Calculated properties

r2SCAN+rVV10 gives Rh$_{2}$CuO$_{4}$ (Fd-3m) (remark: doubtful) an electronic density of states near the Fermi level (within about 0.4 eV) of 0.569 states/eV per atom and a spin polarisation in the vicinity of the Fermi level of -55.97 %.